First-principles data

[PBE0-D3(BJ)/SMD//B3LYP-D4 with no outer waters] aqueous conversion of [TeO2(OH)]⁻ (trigonal pyramidal, singlet) to [TeO(OH)3]⁻ (seesaw, singlet), atom balance closed with H2O(liq) (remark: not checked against measurements): change in standard Gibbs free energy at 25 °C = 12.3 kJ mol⁻¹
[PBE0-D3(BJ)/SMD//B3LYP-D4 with no outer waters] aqueous conversion of [Hf(C2H4NO2)(OH)3(H2O)2] (distorted pentagonal bipyramidal, singlet, ligand bound by 1 O on N and 1 carbonyl O, protonated at amide N) to [Hf(C2H4NO2)(OH)3(H2O)] (octahedral, singlet, ligand bound by 1 O on N and 1 carbonyl O, protonated at amide N), balanced by liquid water; ligand, in any protonation state: acetohydroxamate (remark: not checked against measurements): change in standard Gibbs free energy at 25 °C = -27.5 kJ mol⁻¹
[ωB97M-V/SMD//B3LYP-D4 with 12 explicit outer waters and a learned potential's vibrations] the aqueous conversion of [Ni(C6H5O2)(H2O)4]⁺ (octahedral, triplet, ligand bound by 1 phenolic O and 1 phenolic OH, protonated at coordinated phenolic O) to [Ni(C6H5O2)(H2O)5]⁺ (octahedral, triplet, ligand bound by 1 phenolic O, protonated at phenolic O), balanced by liquid water; ligand, in any protonation state: catecholate (remark: not checked against measurements; unsure by about 10 kJ/mol): change in standard Gibbs free energy at 25 °C = 4.0 kJ mol⁻¹
[LC-ωPBE-D3(BJ)/SMD//B3LYP-D4 with no outer waters] aqueous conversion of [MoF2(OH)3(H2O)]⁻ (distorted octahedral, triplet) to [MoF2(OH)3]⁻ (trigonal bipyramidal, triplet), atom balance closed with H2O(liq) (remark: not checked against measurements): change in standard Gibbs free energy at 25 °C = -13.4 kJ mol⁻¹
[LC-ωPBE-D3(BJ)/SMD//B3LYP-D4 with no outer waters] aqueous conversion of [B(C6H4O2)(OH)2]⁻ (tetrahedral, singlet, ligand bound by 2 phenolic O) to [B(C6H5O2)(OH)3]⁻ (tetrahedral, singlet, ligand bound by 1 phenolic O, protonated at phenolic O), balanced by liquid water; ligand, in any protonation state: catecholate (remark: not checked against measurements): change in standard Gibbs free energy at 25 °C = 34.4 kJ mol⁻¹
[PBE0-D3(BJ)/SMD//B3LYP-D4 with no outer waters] the aqueous conversion of [Y(HO2)(OH)(H2O)5]⁺ (distorted dodecahedral, singlet, ligand bound by 1 O and 1 OH, protonated at coordinated O) to [Y(HO2)(OH)(H2O)4]⁺ (pentagonal bipyramidal, singlet, ligand bound by 1 O and 1 OH, protonated at coordinated O), balanced by liquid water; ligand, in any protonation state: peroxide (remark: not checked against measurements): change in standard Gibbs free energy at 25 °C = -7.9 kJ mol⁻¹
[PBE0-D3(BJ)/SMD//B3LYP-D4 with no outer waters] aqueous conversion of [MoO2(C2O4)2]²⁻ (distorted octahedral, singlet, ligand bound by 4 carboxyl O) to [MoO2(C2HO4)(C2O4)(OH)]²⁻ (octahedral, singlet, ligand bound by 3 carboxyl O, protonated at carboxyl O), balanced by liquid water; ligand, in any protonation state: oxalate (remark: not checked against measurements): change in standard Gibbs free energy at 25 °C = 23.7 kJ mol⁻¹
[PBE0-D3(BJ)/SMD//B3LYP-D4 with no outer waters] the aqueous conversion of [VOCl2(OH)(H2O)2] (distorted octahedral, singlet) to [VOCl2(OH)] (tetrahedral, singlet), balanced by liquid water (remark: not checked against measurements): change in standard Gibbs free energy at 25 °C = -12.3 kJ mol⁻¹
[r2SCAN-D4/SMD//B3LYP-D4 with no outer waters] the aqueous conversion of [Hf(CHO2)(OH)3(H2O)2] (distorted octahedral, singlet, ligand bound by 1 carboxyl O) to [Hf(CHO2)(OH)3(H2O)] (octahedral, singlet, ligand bound by 2 carboxyl O), balanced by liquid water; ligand, in any protonation state: formate (remark: not checked against measurements): change in standard Gibbs free energy at 25 °C = 15.0 kJ mol⁻¹
[LC-ωPBE-D3(BJ)/SMD//B3LYP-D4 with no outer waters] aqueous conversion of [CoCl5(H2O)]²⁻ (octahedral, singlet) to [CoCl5(H2O)]²⁻ (octahedral, quintet) (remark: not checked against measurements; a closed shell was kept, though an open one is lower; a species may have a lower form): change in standard Gibbs free energy at 25 °C = 13.7 kJ mol⁻¹
[r2SCAN-D4/SMD//B3LYP-D4 with no outer waters] aqueous conversion of [Ti(H3SiO4)(OH)2(H2O)3]⁺ (distorted octahedral, singlet, ligand bound by 1 O, protonated at O ×3) to [Ti(H3SiO4)(OH)2(H2O)2]⁺ (trigonal bipyramidal, singlet, ligand bound by 1 O, protonated at O ×3), balanced by liquid water; ligand, in any protonation state: silicate (remark: not checked against measurements): change in standard Gibbs free energy at 25 °C = 21.6 kJ mol⁻¹
[ωB97M-V/SMD//B3LYP-D4 with no outer waters] aqueous conversion of [Ti(C6H6NO6)(OH)(H2O)] (distorted octahedral, singlet, ligand bound by 1 amine N and 3 carboxyl O) to [Ti(C6H7NO6)(OH)2] (octahedral, singlet, ligand bound by 1 amine N and 3 carboxyl O, protonated at carboxyl O), balanced by liquid water; ligand, in any protonation state: nitrilotriacetate (remark: not checked against measurements): change in standard Gibbs free energy at 25 °C = 8.6 kJ mol⁻¹
[PBE0-D3(BJ)/SMD//B3LYP-D4 with no outer waters] the aqueous conversion of [TiO(H2PO4)(H2O)4]⁺ (distorted octahedral, singlet, ligand bound by 1 phosphoryl O, protonated at phosphoryl O ×2) to [TiO(H2PO4)(H2O)3]⁺ (square pyramidal, singlet, ligand bound by 1 phosphoryl O, protonated at phosphoryl O ×2), balanced by liquid water; ligand, in any protonation state: phosphate (remark: not checked against measurements): change in standard Gibbs free energy at 25 °C = 4.2 kJ mol⁻¹
[ωB97M-V/SMD//B3LYP-D4 with no outer waters] the aqueous conversion of [Mn(NH2OH)(OH)(H2O)4]⁺ (octahedral, sextet, ligand bound by 1 amine N, protonated at O on N) to [Mn(NH2O)(H2O)4]⁺ (trigonal bipyramidal, sextet, ligand bound by 1 O on N), balanced by liquid water; ligand, in any protonation state: hydroxylamine (remark: not checked against measurements): change in standard Gibbs free energy at 25 °C = 27.1 kJ mol⁻¹
[PBE0-D3(BJ)/SMD//B3LYP-D4 with no outer waters] the aqueous conversion of [Co(C3H6NO2)(H2O)4]⁺ (octahedral, quartet, ligand bound by 1 amine N and 1 carboxyl O) to [Co(C3H6NO2)(H2O)5]⁺ (octahedral, quartet, ligand bound by 1 amine N), balanced by liquid water; ligand, in any protonation state: L-alaninate (remark: not checked against measurements): change in standard Gibbs free energy at 25 °C = 36.9 kJ mol⁻¹
[r2SCAN-D4/SMD//B3LYP-D4 with no outer waters] aqueous conversion of [BiF(OH)(H2O)3]⁺ (distorted square pyramidal, singlet) to [BiF(OH)(H2O)4]⁺ (pentagonal pyramidal, singlet), atom balance closed with H2O(liq) (remark: not checked against measurements): change in standard Gibbs free energy at 25 °C = 2.3 kJ mol⁻¹
[LC-ωPBE-D3(BJ)/SMD//B3LYP-D4 with no outer waters] aqueous conversion of [Ru(C5H8NO4)(OH)(H2O)3]⁺ (octahedral, doublet, ligand bound by 1 amine N and 1 carboxyl O, protonated at carboxyl O) to [Ru(C5H8NO4)(OH)(H2O)2]⁺ (octahedral, doublet, ligand bound by 1 amine N and 2 carboxyl O, protonated at carboxyl O), balanced by liquid water; ligand, in any protonation state: L-glutamate (remark: not checked against measurements): change in standard Gibbs free energy at 25 °C = 3.7 kJ mol⁻¹
[r2SCAN-D4/SMD//B3LYP-D4 with no outer waters] the aqueous conversion of [NiCl3(H2O)3] (octahedral, doublet) to [NiCl3(H2O)2] (square pyramidal, quartet), balanced by liquid water (remark: not checked against measurements; spin-contaminated): change in standard Gibbs free energy at 25 °C = 61.0 kJ mol⁻¹
[PBE0-D3(BJ)/SMD//B3LYP-D4 with no outer waters] aqueous conversion of [Sr(C3H2O4)(H2O)6] (square antiprismatic, singlet, ligand bound by 2 carboxyl O) to [Sr(C3H2O4)(H2O)7] (square antiprismatic, singlet, ligand bound by 1 carboxyl O), balanced by liquid water; ligand, in any protonation state: malonate (remark: not checked against measurements): change in standard Gibbs free energy at 25 °C = -2.2 kJ mol⁻¹
[r2SCAN-D4/SMD//B3LYP-D4 with no outer waters] aqueous conversion of [CeF4(H2O)2]⁻ (distorted octahedral, doublet) to [CeF4(H2O)]⁻ (trigonal bipyramidal, doublet), atom balance closed with H2O(liq) (remark: not checked against measurements; Ce's f orbital was held fixed, which can move it by several kJ/mol): change in standard Gibbs free energy at 25 °C = -2.3 kJ mol⁻¹
[PBE0-D3(BJ)/SMD//B3LYP-D4 with no outer waters] aqueous conversion of [MoO2(C2O4)(H2O)2] (distorted octahedral, singlet, ligand bound by 2 carboxyl O) to [MoO2(C2HO4)(OH)(H2O)2] (octahedral, singlet, ligand bound by 1 carboxyl O, protonated at carboxyl O), balanced by liquid water; ligand, in any protonation state: oxalate (remark: not checked against measurements): change in standard Gibbs free energy at 25 °C = 13.4 kJ mol⁻¹
[ωB97M-V/SMD//B3LYP-D4 with no outer waters] aqueous conversion of [In(C7H5O2)(H2O)5]²⁺ (octahedral, singlet, ligand bound by 1 carboxyl O) to [In(C7H5O2)(H2O)4]²⁺ (octahedral, singlet, ligand bound by 2 carboxyl O), balanced by liquid water; ligand, in any protonation state: benzoate (remark: not checked against measurements): change in standard Gibbs free energy at 25 °C = 12.0 kJ mol⁻¹
[ωB97M-V/SMD//B3LYP-D4 with 12 explicit outer waters and a learned potential's vibrations] aqueous conversion of [In(OH)4(H2O)]⁻ (trigonal bipyramidal, singlet) to [In(OH)4]⁻ (tetrahedral, singlet), atom balance closed with H2O(liq) (remark: not checked against measurements; unsure by about 10 kJ/mol): change in standard Gibbs free energy at 25 °C = 9.0 kJ mol⁻¹
[PBE0-D3(BJ)/SMD//B3LYP-D4 with no outer waters] aqueous conversion of [MoO2(C3H5O3)(OH)(H2O)] (distorted octahedral, singlet, ligand bound by 1 alcohol O and 1 carboxyl O, protonated at carboxyl O) to [MoO(C3H4O3)(OH)2(H2O)] (octahedral, singlet, ligand bound by 1 alcohol O and 1 carboxyl O), balanced by liquid water; ligand, in any protonation state: L-lactate (remark: not checked against measurements): change in standard Gibbs free energy at 25 °C = 7.7 kJ mol⁻¹